DFT results

Formula & System & Method & Remark & Result & expt. \\
\hline
NbSb$_2$ (001) (C2/m)/Sr$_3$Ti$_2$O$_7$ (001) (I4/mmm) junction & - & r2SCAN+rVV10 & this method failed a lab check: work of separation & work of separation W$_{sep}$ 1.19 J/m2 & - \\
crystalline Hf$_3$WN$_4$ gate electrode on amorphous ZrO$_2$ & - & r2SCAN meta-GGA & a learned potential made the glass; this method failed its lab check & WF_eff 4.206 eV & - \\
amorphous Y$_{0.6}$Si$_{0.4}$O$_{1.7}$ on a Ga$_2$AsP substrate & - & dielectric-dependent PBE0 & a learned potential made the glass; this method failed its lab check & theoretical insulator bandgap E$_g$ 6.907 eV & - \\
AlInP$_2$ (100) (P-4m2) [zincblende (110)]/AlGaAs$_2$ (112) (P-4m2) [zincblende (110)] junction, fit 4 & - & r2SCAN+rVV10 & - & ideal work of separation 2.05 J/m2; minimum atom–atom separation across the interface 2.36 Å; interface dipole 0.05 eV & - \\
amorphous TiO$_{1.22}$N$_{0.52}$ on a 4H-SiC substrate & - & r2SCAN with hybrid band edges & a learned potential made the glass & valence-edge offset (barrier for holes from the semiconductor into the insulator) 0.777 eV & - \\
R-3m LiCoO2(10-14) on I4/mmm Ba2ZrO4(110) & - & r2SCAN+rVV10 with HSE06 band edges & - & valence band offset of the film with respect to the substrate 0.36 eV; conduction band offset of the film with respect to the substrate 0.00 eV & - \\
BaTiO$_3$ (010) (Amm2)/TlCl (100) (Pm-3m) junction & - & r2SCAN+rVV10 & - & work of separation W$_{sep}$ 0.24 J/m2; closest atomic contact across the interface 2.80 Å; interface dipole 0.03 eV & - \\
TiSe (10-10) (P6$_3$/mmc) on top of SiO$_2$ (001) (P4$_3$2$_1$2) & - & r2SCAN+rVV10 with HSE06 band edges & this method failed a lab check: a barrier's change between two metals on one substrate & Schottky barrier height for electrons 2.95 eV; Schottky barrier height for holes 4.64 eV & - \\
amorphous DyLaO3 on GaN & - & dielectric-dependent PBE0 & a learned potential made the glass; 4f levels left out & theoretical insulator bandgap E$_g$ 5.280 eV & - \\
RhSi on a Si (001) substrate, with interfacial Hf & - & r2SCAN with HSE06 band edges & this method failed its lab check & Schottky barrier height for electrons 0.56 eV; Schottky barrier height for holes 0.56 eV & - \\
SrMoO$_4$ (001) (scheelite structure)/Sb (0001) interface & - & r2SCAN+rVV10 & - & separation between the metal and substrate slabs 2.75 Å & - \\
nitrogen impurity on the C site at the 4H-SiC(0001)/Ti$_3$SiC$_2$(0001) interface & incorporated dose: 0.76x10^14 at/cm2 & r2SCAN meta-GGA & the reference site may not be converged; an idealized interface; this method failed its lab check on Si and Ge & interface segregation energy relative to bulk 4H-SiC -1.92 eV; segregation energy from bulk Ti$_3$SiC$_2$ -0.06 eV & - \\
I4/mcm Co2B(101) on Fm-3m HfC(100) & - & r2SCAN+rVV10 & - & work of separation W$_{sep}$ 3.66 J/m2; closest atomic contact across the interface 1.90 Å; contact potential difference (CPD) 0.33 eV & - \\
NiSi$_2$ on an AlGaAs$_2$ (001) substrate & - & r2SCAN meta-GGA & - & interface energy 0.41 J/m2 & - \\
amorphous Sm$_{0.9}$Ta$_{0.1}$O$_{1.6}$ on a GaN substrate & - & dielectric-dependent PBE0 & a learned potential made the glass; 4f levels left out & theoretical insulator bandgap E$_g$ 5.357 eV & - \\
CdS (110) (F-43m)/AlAs (110) (F-43m) interface & - & r2SCAN+rVV10 with HSE06 band edges & this method missed its lab check & conduction band offset of the film with respect to the substrate -0.90 eV & - \\
ThN (100) (Fm-3m) on top of InGaAs$_2$ (001) (P-4m2) [zincblende (100)] & - & r2SCAN+rVV10 with HSE06 band edges & this method failed a lab check: a barrier's change between two metals on one substrate & Schottky barrier height for electrons -0.03 eV; Schottky barrier height for holes 0.59 eV & - \\
In$_{0.625}$Ga$_{0.375}$Sb/In$_{0.5625}$Al$_{0.4375}$Sb heterojunction, coherently strained to (001)-oriented In$_{0.5625}$Al$_{0.4375}$Sb & - & HSE06+SOC & - & conduction band offset of the second layer with respect to the first layer 0.556 eV; valence band offset of the first layer with respect to the second layer 0.199 eV; theoretical E$_g$(first layer) 0.128 eV; theoretical E$_g$(second layer) 0.883 eV & - \\
ZrO$_2$ (001) (P4$_2$/nmc)/Ca$_3$VN$_3$ (100) (Cmcm) junction & - & r2SCAN+rVV10 & - & work of separation W$_{sep}$ 1.53 J/m2; closest atomic contact across the interface 2.05 Å; interface dipole 1.80 eV & - \\
Ta (110) (Im-3m)/MoO$_2$ (010) (P2$_1$/c) junction & - & r2SCAN+rVV10 & - & work of separation W$_{sep}$ 3.74 J/m2; closest atomic contact across the interface 1.93 Å; contact potential difference (CPD) -1.19 eV & - \\
YNi on a Ge (110) substrate & - & r2SCAN meta-GGA & - & interface energy -1.40 J/m2 & - \\
Au on a ZnO (10-10) substrate & - & r2SCAN with HSE06 band edges & this method failed its lab check & Schottky barrier height for electrons 0.72 eV; Schottky barrier height for holes 1.78 eV & Au on ZnO: Schottky barrier for electrons = 0.65 eV ((10-10) face, n-type) \\
CoSn$_2$ (100) (I4/mcm) on top of SbI$_3$ (0001) (R-3) & - & r2SCAN+rVV10 with HSE06 band edges & this method failed a lab check: a barrier's change between two metals on one substrate & Schottky barrier height for electrons 0.29 eV; Schottky barrier height for holes 1.90 eV & - \\
Re$_2$P on an AlGaN$_2$ (000-1) substrate & - & r2SCAN meta-GGA & - & interface energy 2.30 J/m2 & - \\
In0.125Al0.875As0.5P0.5/In0.25Al0.75As0.8125P0.1875 on GaAs(110) & - & HSE06+SOC & - & conduction band offset of the second layer with respect to the first layer 0.061 eV; valence band offset of the first layer with respect to the second layer -0.296 eV; theoretical E$_g$(first layer) 2.010 eV; theoretical E$_g$(second layer) 1.776 eV & - \\
Ta$_2$C (01−12) (anti-CdI2 structure)/Pd (111) interface & - & r2SCAN+rVV10 & this method failed its lab check & work of separation W$_{sep}$ 4.40 J/m2; adhesion energy W$_{ad}$ (capped at twice the metal's surface energy) 3.78 J/m2; θ$_c$ 0 deg & - \\
TaN (10-10) (P-62m)/BaSi$_2$O$_5$ (100) (Pnma) junction & - & r2SCAN+rVV10 & - & closest atomic contact across the interface 2.07 Å; interface dipole 3.78 eV & - \\
Ni$_3$B (011) (Pnma) on top of Y$_2$MoO$_6$ (010) (C2/c) & - & r2SCAN+rVV10 with HSE06 band edges & this method failed a lab check: a barrier's change between two metals on one substrate & Schottky barrier height for electrons 0.42 eV; Schottky barrier height for holes 2.92 eV & - \\
IrO$_2$ (100) (rutile structure)/Cu (111) interface & - & r2SCAN+rVV10 & - & work of separation W$_{sep}$ 2.54 J/m2; adhesion energy W$_{ad}$ (capped at twice the metal's surface energy) 2.54 J/m2; θ$_c$ 68 deg; separation between the metal and substrate slabs 1.49 Å & - \\
NiGe(101)/Ge(111) interface with Sn substituted for Ge & incorporated dose: 1.79x10^14 at/cm2 & r2SCAN meta-GGA & an idealized interface; this method failed its lab check & Schottky barrier height for electrons, φ$_{Bn}$ 0.24 eV; Schottky barrier height for holes 0.12 eV & - \\
NiSb (10-11) (P6$_3$/mmc) on top of InGaP$_2$ (001) (P-4m2) [zincblende (100)] & - & r2SCAN+rVV10 with HSE06 band edges & this method failed a lab check: a barrier's change between two metals on one substrate & Schottky barrier height for electrons 0.74 eV; Schottky barrier height for holes 1.04 eV & - \\
CdGeAs$_2$ (101) (I-42d)/CdSnP$_2$ (101) (I-42d) interface, fit 2 & - & r2SCAN+rVV10 with HSE06 band edges & not checked against measurements & valence band offset of the film with respect to the substrate 0.44 eV; conduction band offset of the film with respect to the substrate -0.31 eV & - \\